Simulation summary

## layered hexagonal (flat-constrained) Al0.75Sc0.25N anion-doped with O on 12.5% of anion sites and charge-compensated by vacancies on 4.17% of cation sites, relaxed lattice parameters and positions (zero stress), one Al34Sc12N42O6 SQS, no configurational averaging
r2SCAN results
remark: not checked against measurements
lattice constant a: 3.406 Å
lattice constant c: 4.223 Å

## TiO2 (anatase, 8 f.u. cell, 1 Zr in place of Ti), P-42m symmetry, no external stress, undistorted anatase cell axes, a ≤ b
LDA results
remark: not checked against measurements
lattice constant a: 3.768 Å
lattice constant b: 3.768 Å
lattice constant c: 9.634 Å
volume per formula unit: 34.20 Å³

## layered hexagonal phase of GaN containing zinc at 12.5% and hafnium at 12.5% of the cation sites, constrained to stay flat, relaxed lattice parameters and positions (zero stress), one Ga36Zn6Hf6N48 SQS, no configurational averaging
PBEsol results
remark: not checked against measurements
lattice constant a: 3.368 Å
lattice constant c: 4.715 Å

## 6R-CaSi2 (space group #166)
PBEsol results
lattice constant a: 3.852 Å
lattice constant c: 29.7763 Å
expt.: a = 3.855, c = 30.6 Å (C12)

## Sc-substituted wurtzite AlN (16.7% of all cation sites) with neighboring c-plane cation layers filled one by one, variable-cell relaxation to zero stress, Al40Sc8N48 supercell
r2SCAN+rVV10 results
lattice constant a: 3.168 Å
lattice constant c: 5.057 Å

## ZnO in the wurtzite structure with 6.25% of its O atoms removed without charge compensation, variable-cell relaxation to zero stress, Zn48O45 supercell
PBEsol results
remark: not checked against measurements
lattice constant a: 3.197 Å
lattice constant c: 5.153 Å

## Al0.83Sc0.17N, layered hexagonal, buckling suppressed by constraint, In dopant on 8.33% of cation sites, relaxed lattice parameters and positions (zero stress), one Al36Sc8In4N48 SQS, no configurational averaging
LDA results
remark: not checked against measurements
lattice constant a: 3.376 Å
lattice constant c: 4.247 Å

## wurtzite GaN with Ca on 8.33% of the cation sites and Ge on 8.33% of the cation sites, stress-free, one quasi-random Ga40Ca4Ge4N48 cell
HSE06 results
remark: not checked against measurements
lattice constant a: 3.226 Å
lattice constant c: 5.235 Å